Computed values

crystal & case & theory & remark & result \\
\hline
amorphous SiO2 with 4.1 OH per nm² & reaction O-SiH2(NHtBu)* + H2O → O-SiH2(OH)* + tBuNH2 (co-reactant's ligand exchange; following O-H* + SiH2(NHtBu)2 → O-SiH2(NHtBu)* + tBuNH2; the grafted Si is bonded to one O of the surface), 1.45 nm² cell & r2SCAN+rVV10 & this method missed its lab check on barriers; a higher saddle may lie on the way; one patch of a glass that a learned potential made & activation barrier relative to the adsorbed state 0.25 eV; E_TS relative to separated reactants -0.25 eV; overall activation energy, largest rise from any state to a later one, with desorption included 0.27 eV \\
bare amorphous InGaZnO4 substrate & F atom (in ClF2; bonded to Cl, and to In of the surface) of reacted ClF3 (split into ClF2 (on In and O) and F (on Zn)), adsorbed at an areal density of 0.86/nm² & HSE06 ΔSCF on r2SCAN+rVV10 geometries & not checked against measurements; one small patch, and a learned potential made the glass; other products may be lower; less sure, as electrons probably drifted into a level that the hole pulls down & F 1s binding energy shift relative to the average over inequivalent F atoms bonded to Cl in gas-phase ClF3 -2.20 eV \\
NH* → H* + N* on Ru(10-15) & - & r2SCAN+rVV10//rev-vdW-DF2 & the same calculation in rev-vdW-DF2 missed its lab check & activation energy from the adsorbed reactant 1.07 eV \\